Simulation summary

| Formula | Symmetry | Functional | Mean electron mass [electron masses] |
|---|---|---|---|
| cubic FrCsTeCl6 | F-43m | EV93 | 0.82 |